{"compound": "MnCoNi6", "space_group": "C2/m", "method": "MACE-MPA-0 (machine-learned potential)", "G_Hill [GPa]": 94.48, "polycrystalline Young's modulus (Hill) [GPa]": 242.9, "ν_VRH": 0.285, "polycrystalline longitudinal sound velocity [km s⁻¹]": 6.039, "S-wave velocity of the polycrystalline material [km s⁻¹]": 3.309, "θD from the mean sound velocity [K]": 490.8}
{"compound": "CoCuAl", "space_group": "I4mm", "method": "PET-OMat-S (machine-learned potential)", "G_Hill [GPa]": 67.47, "polycrystalline Young's modulus (Hill) [GPa]": 176.4, "elastic constant C11 [GPa]": 201.2, "elastic constant C12 [GPa]": 128.5, "elastic constant C13 [GPa]": 133.5, "elastic constant C33 [GPa]": 179.3}
{"compound": "Ag3Cu3Sn2", "space_group": "Pm", "method": "PET-OMat-S (machine-learned potential)", "G_Hill [GPa]": 19.64, "polycrystalline Young's modulus (Hill) [GPa]": 54.78, "ν_VRH": 0.394, "polycrystalline longitudinal sound velocity [km s⁻¹]": 3.505, "S-wave velocity of the polycrystalline material [km s⁻¹]": 1.464, "θD from the mean sound velocity [K]": 191.6}
{"compound": "MgCdZn2O4", "space_group": "P3m1", "method": "MACE-MPA-0 (machine-learned potential)", "G_Hill [GPa]": 32.41, "polycrystalline Young's modulus (Hill) [GPa]": 88.54, "elastic constant C11 [GPa]": 152.6, "elastic constant C12 [GPa]": 85.06, "elastic constant C13 [GPa]": 84.14, "elastic constant C33 [GPa]": 181.9}
{"compound": "InGa2AsSb2", "space_group": "I-4m2", "method": "PET-MAD-S 1.6 (machine-learned potential)", "G_Hill [GPa]": 27.71, "polycrystalline Young's modulus (Hill) [GPa]": 70.14, "elastic constant C11 [GPa]": 91.54, "elastic constant C12 [GPa]": 20.45, "elastic constant C13 [GPa]": 37.23, "elastic constant C33 [GPa]": 76.26}
{"compound": "ReNiGe", "space_group": "F-43m", "method": "MACE-MPA-0 (machine-learned potential)", "G_Hill [GPa]": 26.03, "polycrystalline Young's modulus (Hill) [GPa]": 74.75, "elastic constant C11 [GPa]": 214.2, "elastic constant C12 [GPa]": 185.7, "elastic constant C44 [GPa]": 38.97, "ν_VRH": 0.436}
{"compound": "Cd2AsI", "space_group": "R3m", "method": "PET-OMat-S (machine-learned potential)", "G_Hill [GPa]": 7.51, "polycrystalline Young's modulus (Hill) [GPa]": 19.73, "elastic constant C11 [GPa]": 53.27, "elastic constant C12 [GPa]": 25.67, "elastic constant C13 [GPa]": 5.32, "elastic constant C33 [GPa]": 16.17}
{"compound": "CdHgSSe", "space_group": "P3m1", "method": "PBE", "G_Hill [GPa]": 14.85, "polycrystalline Young's modulus (Hill) [GPa]": 40.32, "elastic constant C11 [GPa]": 68.18, "elastic constant C12 [GPa]": 40.21, "elastic constant C13 [GPa]": 32.56, "elastic constant C33 [GPa]": 77.97}
{"compound": "Ge3Sn2SiN8", "space_group": "Pm", "method": "PET-OMat-S (machine-learned potential)", "G_Hill [GPa]": 59.95, "polycrystalline Young's modulus (Hill) [GPa]": 158.8, "ν_VRH": 0.325, "Vickers hardness predicted by an empirical model [GPa]": 9.052, "polycrystalline longitudinal sound velocity [km s⁻¹]": 6.698, "S-wave velocity of the polycrystalline material [km s⁻¹]": 3.411}
{"compound": "Zn6Se5Te", "space_group": "P3m1", "method": "SevenNet-0 (machine-learned potential)", "G_Hill [GPa]": 19.77, "polycrystalline Young's modulus (Hill) [GPa]": 52.87, "elastic constant C11 [GPa]": 81.44, "elastic constant C12 [GPa]": 44.67, "elastic constant C13 [GPa]": 34.71, "elastic constant C33 [GPa]": 95.84}
{"compound": "CsKMnH6", "space_group": "F-43m", "method": "PBEsol", "G_Hill [GPa]": 5.83, "polycrystalline Young's modulus (Hill) [GPa]": 15.38, "elastic constant C11 [GPa]": 23.30, "elastic constant C12 [GPa]": 9.49, "elastic constant C44 [GPa]": 5.21, "maximum atom-resolved spin moment [μ_B]": 3.061}
{"compound": "Al4TeSe2S", "space_group": "P3m1", "system": "cell parameters taken from Ga4TeSe2S", "method": "MACE-MPA-0+D3(BJ) (machine-learned potential)", "G_Hill [GPa]": 13.60, "polycrystalline Young's modulus (Hill) [GPa]": 34.79, "elastic constant C11 [GPa]": 60.10, "elastic constant C12 [GPa]": 20.61, "elastic constant C13 [GPa]": 15.96, "elastic constant C33 [GPa]": 28.59}
{"compound": "PtAgCuCo", "space_group": "Pmmm", "method": "PET-OMat-S (machine-learned potential)", "G_Hill [GPa]": 36.04, "polycrystalline Young's modulus (Hill) [GPa]": 99.80, "ν_VRH": 0.384, "polycrystalline longitudinal sound velocity [km s⁻¹]": 3.929, "S-wave velocity of the polycrystalline material [km s⁻¹]": 1.702, "θD from the mean sound velocity [K]": 236.4}
{"compound": "Al3Ga4As7", "space_group": "R3m", "method": "PET-MAD-S 1.6 (machine-learned potential)", "G_Hill [GPa]": 40.00, "polycrystalline Young's modulus (Hill) [GPa]": 99.85}
{"compound": "Ru2Co3Cu5", "space_group": "P-6m2", "method": "PET-OMat-S (machine-learned potential)", "G_Hill [GPa]": 77.48, "polycrystalline Young's modulus (Hill) [GPa]": 200.8, "elastic constant C11 [GPa]": 286.7, "elastic constant C12 [GPa]": 117.3, "elastic constant C13 [GPa]": 95.49, "elastic constant C33 [GPa]": 287.9}
{"compound": "GaAlNP", "space_group": "R3m", "method": "PET-OMat-S (machine-learned potential)", "G_Hill [GPa]": 53.68, "polycrystalline Young's modulus (Hill) [GPa]": 136.1, "elastic constant C11 [GPa]": 158.8, "elastic constant C12 [GPa]": 49.73, "elastic constant C13 [GPa]": 62.98, "elastic constant C33 [GPa]": 227.3}